{"formula": "Ni4CoSi10", "sg": "#87", "case": "(101) slab, d_slab = 9.1 Å", "xc": "OFR2", "near-Fermi-level density of states (DOS, window half-width ≈ 0.2 eV) [states/eV per atom]": 0.364}
{"formula": "CuFe2Hf3", "sg": "#123", "xc": "HSE06", "near-Fermi-level density of states (DOS, window half-width ≈ 0.2 eV) [states/eV per atom]": 0.378}
{"formula": "CuCo2Zr2", "sg": "#127", "xc": "GGA-PBEsol", "near-Fermi-level density of states (DOS, window half-width ≈ 0.2 eV) [states/eV per atom]": 1.019}
{"formula": "Mn2CrC", "sg": "#63", "case": "(110) slab, d_slab = 12.6 Å", "xc": "GGA-PBEsol", "remark": "doubtful", "near-Fermi-level density of states (DOS, window half-width ≈ 0.2 eV) [states/eV per atom]": 0.923, "spin polarization ratio near the Fermi energy [%]": 1.57, "maximum site-projected spin moment [μ_B]": 3.130}
{"formula": "WMoC", "sg": "Pca21", "case": "(100) surface, 6.0 Å film", "xc": "GGA-PBEsol", "near-Fermi-level density of states (DOS, window half-width ≈ 0.2 eV) [states/eV per atom]": 0.689}
{"formula": "SnCuSb2", "sg": "#122", "case": "(110) slab, d_slab = 6.5 Å", "xc": "r²SCAN", "remark": "doubtful", "near-Fermi-level density of states (DOS, window half-width ≈ 0.2 eV) [states/eV per atom]": 0.572}
{"formula": "Ru2Y4Mg3", "sg": "#10", "xc": "HSE06", "near-Fermi-level density of states (DOS, window half-width ≈ 0.2 eV) [states/eV per atom]": 0.570}
{"formula": "HfTiNbPd", "sg": "P4mm", "case": "(110) surface, 6.9 Å film", "xc": "MVS", "near-Fermi-level density of states (DOS, window half-width ≈ 0.2 eV) [states/eV per atom]": 1.238}
{"formula": "Sr3MgIn", "sg": "Cmcm", "xc": "HISS", "near-Fermi-level density of states (DOS, window half-width ≈ 0.2 eV) [states/eV per atom]": 0.535}
{"formula": "VRh8", "sg": "I4/mmm", "case": "(110) surface, 11.3 Å film", "xc": "GGA-PBEsol", "near-Fermi-level density of states (DOS, window half-width ≈ 0.2 eV) [states/eV per atom]": 1.336}
{"formula": "SrCa2MgAu4", "sg": "R-3m", "case": "(10-10) surface, 7.2 Å film", "xc": "r2SCAN+D3(BJ)-ATM", "remark": "doubtful", "near-Fermi-level density of states (DOS, window half-width ≈ 0.2 eV) [states/eV per atom]": 0.521}
{"formula": "Cu3Ag5", "sg": "#107", "case": "(100) slab, d_slab = 7.9 Å", "xc": "GGA-PBEsol", "remark": "doubtful", "near-Fermi-level density of states (DOS, window half-width ≈ 0.2 eV) [states/eV per atom]": 0.374}
{"formula": "NiRhSrSb2", "sg": "#129", "case": "(100) slab, d_slab = 4.5 Å", "xc": "HSE06", "near-Fermi-level density of states (DOS, window half-width ≈ 0.2 eV) [states/eV per atom]": 0.549}
{"formula": "IrFe4", "case": "(110)-oriented slab, film thickness ~9 Å, {310}-oriented with respect to the parent cubic axes, Mn in place of the outermost Fe", "xc": "GGA-PBEsol", "near-Fermi-level density of states (DOS, window half-width ≈ 0.2 eV) [states/eV per atom]": 0.979, "spin polarization ratio near the Fermi energy [%]": 6.40, "maximum site-projected spin moment [μ_B]": 3.625}
{"formula": "MgLaAu4Zn2", "sg": "R-3m", "case": "(10-10) surface, 3.9 Å film", "xc": "r²SCAN", "near-Fermi-level density of states (DOS, window half-width ≈ 0.2 eV) [states/eV per atom]": 0.461}
{"formula": "Ga4PtRu3", "sg": "#166", "case": "(10-10) slab, d_slab = 4.9 Å", "xc": "HSE06", "near-Fermi-level density of states (DOS, window half-width ≈ 0.2 eV) [states/eV per atom]": 0.465}
{"formula": "AlPt", "case": "(110)-oriented slab, roughly 9 Å in thickness, outermost Al sites occupied by In", "xc": "r²SCAN", "near-Fermi-level density of states (DOS, window half-width ≈ 0.2 eV) [states/eV per atom]": 0.444}
{"formula": "Sn2InAg", "sg": "#123", "case": "(110) slab, d_slab = 7.0 Å", "xc": "HSE06", "near-Fermi-level density of states (DOS, window half-width ≈ 0.2 eV) [states/eV per atom]": 0.304}
{"formula": "AlGaAu2Ca", "sg": "#129", "case": "(100) slab, d_slab = 8.6 Å", "xc": "LDA", "remark": "doubtful", "near-Fermi-level density of states (DOS, window half-width ≈ 0.2 eV) [states/eV per atom]": 0.399}
{"formula": "Y5N", "sg": "#166", "case": "(11-20) slab, d_slab = 5.2 Å", "xc": "r²SCAN", "near-Fermi-level density of states (DOS, window half-width ≈ 0.2 eV) [states/eV per atom]": 1.641}
{"formula": "NpB12", "sg": "#225", "case": "(001) slab, d_slab = 11.1 Å", "xc": "HSE06", "near-Fermi-level density of states (DOS, window half-width ≈ 0.2 eV) [states/eV per atom]": 0.095, "spin polarization ratio near the Fermi energy [%]": -46.29, "maximum site-projected spin moment [μ_B]": 3.125}
{"formula": "SrPdSb", "sg": "I41md", "xc": "r2SCAN+SOC", "near-Fermi-level density of states (DOS, window half-width ≈ 0.2 eV) [states/eV per atom]": 0.403}
{"formula": "CuCo3", "sg": "#166", "case": "(11-20) slab, d_slab = 4.9 Å", "xc": "r²SCAN", "near-Fermi-level density of states (DOS, window half-width ≈ 0.2 eV) [states/eV per atom]": 0.725, "maximum site-projected spin moment [μ_B]": 2.089}
{"formula": "Al2Ir", "sg": "#63", "case": "(001) slab, d_slab = 23.1 Å", "xc": "BEEF-vdW", "near-Fermi-level density of states (DOS, window half-width ≈ 0.2 eV) [states/eV per atom]": 0.272}
{"formula": "Al5PtRh4", "sg": "#123", "case": "(110) slab, d_slab = 4.2 Å", "xc": "WC", "near-Fermi-level density of states (DOS, window half-width ≈ 0.2 eV) [states/eV per atom]": 0.518}
{"formula": "Rh3Ni", "sg": "Pmmm", "xc": "LDA", "near-Fermi-level density of states (DOS, window half-width ≈ 0.2 eV) [states/eV per atom]": 1.545, "average band velocity magnitude at E_F [10⁵ m/s]": 2.833}
{"formula": "Cu3La2Si", "sg": "#194", "case": "(10-10) slab, d_slab = 9.5 Å", "xc": "GGA-PBEsol", "near-Fermi-level density of states (DOS, window half-width ≈ 0.2 eV) [states/eV per atom]": 0.608}
{"formula": "BiBa2", "sg": "#139", "case": "(100) slab, d_slab = 10.4 Å", "xc": "WC", "near-Fermi-level density of states (DOS, window half-width ≈ 0.2 eV) [states/eV per atom]": 0.447}
{"formula": "SrAgCu", "sg": "P-6m2", "case": "(11-20) surface, 6.7 Å film", "xc": "LDA", "remark": "doubtful", "near-Fermi-level density of states (DOS, window half-width ≈ 0.2 eV) [states/eV per atom]": 0.362}
{"formula": "Al2Au2U", "sg": "#67", "xc": "PBEsol+SOC", "remark": "not the ground state", "near-Fermi-level density of states (DOS, window half-width ≈ 0.2 eV) [states/eV per atom]": 1.654, "maximum site-projected spin moment [μ_B]": 1.779, "highest atom-resolved orbital moment m_L in absolute value [μ_B]": 3.134}
{"formula": "TaW4Mo5", "sg": "P4/mmm", "case": "(101) surface, 12.4 Å film", "xc": "GGA-PBEsol", "remark": "doubtful", "near-Fermi-level density of states (DOS, window half-width ≈ 0.2 eV) [states/eV per atom]": 0.698}
{"formula": "SrAg2SbAs", "sg": "P4/nmm", "case": "(100) surface, 11.5 Å film", "xc": "LDA", "near-Fermi-level density of states (DOS, window half-width ≈ 0.2 eV) [states/eV per atom]": 0.478}